{"formula": "otherwise Cl-covered Ge(001)-2×1", "case": "reaction SiCl2(g) → SiCl2* (addition to dangling bonds; the Si atom bridges the two sites) at the two atoms of one dimer (bare Ge and bare Ge), 2.56 nm² cell", "xc": "r²SCAN+rVV10", "remark": "not checked against measurements", "product energy referenced to the separated reactants [eV]": -2.21}
{"formula": "first transition state in the aqueous cleavage of the Si-O bond of Si(NHSiH3)(OSiH3)(OH)-OSiH3 (a cluster model of silicon oxynitride) by F⁻", "case": "3 further explicit waters, etchant at 1 mol/L, associative path; at this point: Si-F forms", "xc": "ωB97M-V/SMD//B3LYP-D4", "Si(central)–O(leaving) Wiberg index": 0.69, "intrinsic atomic orbital partial charge on the central silicon atom [e]": 1.86, "IAO-derived partial atomic charge on the O being displaced [e]": -1.01, "Wiberg index of the developing Si···F bond": 0.18}
{"formula": "a-Si3N4 with an areal density of 4.3 per nm² for NH2 and 4.3 per nm² for NH", "case": "reaction N-H* + Hf(MeCp)2Me2 → N-Hf(MeCp)2Me* + CH4 (Hf(MeCp)2Me2 = dimethylbis(methylcyclopentadienyl)hafnium) at a full inhibitor layer of acetic acid (bound by AcOH + NH2* → C2H3O2* + NH3; 4.3 per nm²), less one molecule per cell,, 1.16 nm² surface unit cell, gas-phase pressure of 10 Pa", "xc": "transition-state theory on ωB97M-V//r²SCAN+rVV10", "remark": "not checked against measurements; crowded by its periodic images; its edge-sharing tetrahedra may be unusually reactive; one patch of a glass that a learned potential made; the slab has a lower form; with estimated vibrations", "log10 of the net rate per site in s⁻¹ at 150 °C, ignoring competing reactions": -13.5, "log10 of the net rate per site in s⁻¹ at 250 °C, ignoring competing reactions": -11.4, "log10 of the net rate per site in s⁻¹ at 350 °C, ignoring competing reactions": -10.0}
{"formula": "GaCl3 on NH-terminated TiN(111), with 1 ML NH in the next-layer N sites", "case": "adsorbed as the whole molecule, 1.08 per square nanometre", "xc": "vdW-DF2", "remark": "an idealized termination", "closest bonding distance of adsorbate Ga to surface N [Å]": 2.03}